Computed values

tetragonal beryllium cadmium tin oxide BeCdSnO4 [P-42c] by PBEsol => hole mass (harmonic mean over directions) 1.349 m_e, energy relative to the I-4 order 30.23 meV/atom
orthorhombic cadmium mercury magnesium selenide CdHg3MgSe5 [C222] by r2SCAN => hole mass (harmonic mean over directions) 0.121 m_e, energy relative to the Imm2 order 1.026 meV/atom
rhombohedral calcium nickel fluoride CaNiF6 [R-3] by PBEsol (remark: doubtful) => hole mass (harmonic mean over directions) 4.259 m_e
hexagonal rubidium yttrium thallium selenide RbY2TlSe4 [P-6m2], (11-20) plane strained biaxially by +2%, remaining dimensions unchanged by PBEsol => hole mass (harmonic mean over directions) 0.591 m_e, energy relative to the unstrained cell 6.586 meV/atom, mean in-plane stress, positive in tension 1.804 GPa
orthorhombic lanthanum gold oxide LaAuO2 [Pnnm], (010) in-plane biaxial strain of +1% by optB88-vdW (remark: doubtful) => hole mass (harmonic mean over directions) 1.046 m_e
Cu2MoO4 [Fd-3m] by LDA+U => hole mass (harmonic mean over directions) 2.512 m_e
orthorhombic calcium manganese oxide Ca2MnO3 [Immm], +3.6% strain applied along the [010] axis by r²SCAN+rVV10 (remark: doubtful) => hole mass (harmonic mean over directions) 4.982 m_e
monoclinic C12H12S4 [P2_1/c], at p = 8 GPa by rVV10 (remark: doubtful: the cell isn't fully relaxed) => hole mass (harmonic mean over directions) 0.586 m_e
monoclinic vanadium cadmium iodide VCdI4 [C2/m] by vdW-DF-C09 => hole mass (harmonic mean over directions) 1.768 m_e, largest spin moment on one atom 2.735 μB
rhombohedral F [R-3m], at p = 4 GPa by rVV10 (remark: doubtful: two programs disagree under rVV10) => hole mass (harmonic mean over directions) 2.590 m_e
tetragonal manganese sulfide MnS [I-4m2] by SCAN => hole mass (harmonic mean over directions) 1.261 m_e, largest spin moment on one atom 4.167 μB [experiment: MnS (α, Fm-3m): ordered moment = 5 μB (for Mn, 4.2 K)]
tetragonal WOBr4 [I4] by r²SCAN+rVV10 (remark: doubtful) => hole mass (harmonic mean over directions) 0.818 m_e
cubic scandium tin tantalum oxide ScSn2TaO6 [Fm-3m] by r2SCAN => hole mass (harmonic mean over directions) 0.412 m_e
trigonal Ba2Cl3Br [P-3m1] by optB86b-vdW => hole mass (harmonic mean over directions) 1.081 m_e
monoclinic CuAuK4AsP [Cm], at p = 2 GPa by r2SCAN (remark: doubtful) => hole mass (harmonic mean over directions) 2.138 m_e
monoclinic Na6AsPS8 [Pm], +2% uniaxial deformation along [001], cell otherwise fixed by r²SCAN+rVV10 (remark: doubtful) => hole mass (harmonic mean over directions) 4.847 m_e
monoclinic lithium silver lead selenide LiAgPbSe2 [P2/c] by PBEsol => hole mass (harmonic mean over directions) 0.540 m_e
tetragonal scandium aluminum nitride Sc3Al2N5 [I-4m2] by PBEsol => hole mass (harmonic mean over directions) 1.775 m_e
monoclinic CrCsSb2S7 [C2] by OFR2 => hole mass (harmonic mean over directions) 3.898 m_e, largest spin moment on one atom 2.874 μB
triclinic C17H22O5S [P1], at p = 3 GPa by rVV10 (remark: doubtful) => hole mass (harmonic mean over directions) 3.596 m_e
tetragonal Nb-Co-Ga-Bi compound Nb2Co2GaBi [I-42d] by PBEsol => hole mass (harmonic mean over directions) 0.681 m_e
orthorhombic zinc cadmium sulfide Zn2CdS3 [Cmc2_1] by r2SCAN => hole mass (harmonic mean over directions) 0.462 m_e
triclinic BaSbH [P1], (010) in-plane biaxial strain of -3% by r2SCAN => hole mass (harmonic mean over directions) 0.426 m_e
tetragonal PbAgSeF [P4/nmm], (001) plane strained biaxially by +2%, remaining dimensions unchanged by PBEsol => hole mass (harmonic mean over directions) 0.557 m_e, energy relative to the unstrained cell 7.012 meV/atom, mean in-plane stress, positive in tension 2.880 GPa